When Co at the Σ9 (111)/(-1-15)[1-10] asymmetric tilt grain boundary in fcc Cu (substituting for Cu, 1.0 solute atoms per nm²) is calculated with PBEsol + Landauer transport (remark: the same calculation in r2SCAN missed its lab check on pure metals' clean boundaries; a lower structure may exist; the solute hardly binds there; the solute's site lies off the boundary plane; what a magnetic solute adds depends strongly on the functional; may not be converged), the RA of the spin-up channel alone is 0.315 fΩ m² and the specific resistance of the spin-down channel is 0.678 fΩ m².

We ran PBEsol + Landauer transport on Co at the symmetric tilt GB in hcp Ru with boundary plane (11-23) and tilt axis [1-100] (substituting for Ru, 1.21 solute atoms per nm²) (remark: the same calculation in r2SCAN missed its lab check on pure metals' clean boundaries; what a magnetic solute adds depends strongly on the functional; the functionals differ on the solute's moment; may not be converged) and found that its RA of the spin-up channel alone is 1.27 fΩ m² and its specific resistance of the spin-down channel is 1.28 fΩ m².

We ran r2SCAN + Landauer transport on Mn at the Σ5 (001) twist grain boundary in fcc Rh (substituting for Rh, 2.77 solute atoms per nm²) (remark: this method missed its lab check on pure metals' clean boundaries; what a magnetic solute adds depends strongly on the functional; may not be converged) and found that its RA of the spin-up channel alone is 0.944 fΩ m² and its specific resistance of the spin-down channel is 1.07 fΩ m².

When Co substituting for Al at the Σ3 (111)[1-10] symmetric tilt grain boundary in CsCl-type RuAl (1.62 solute atoms per nm²) is calculated with LDA + Landauer transport (remark: the same calculation in r2SCAN missed its lab check on pure metals' clean boundaries; what a magnetic solute adds depends strongly on the functional; may not be converged), the RA of the spin-up channel alone is 3.58 fΩ m² and the specific resistance of the spin-down channel is 3.32 fΩ m².